Calculated properties

V_O near the a-HfO2/a-SiO2 interface, model 2, 0.3 Å into the amorphous HfO2 from interface 1, total charge 0, reaction: the O vacancy + H2 → 2 H on its cations by r2SCAN+rVV10 (remark: one path at one site in one model; the H2 is bound to the site; may include a change elsewhere in the stack; a doubtful saddle; no saddle lies above both ends; not checked against measurements) -> apparent reaction barrier measured from the isolated neutral site and gaseous H2 0.76 eV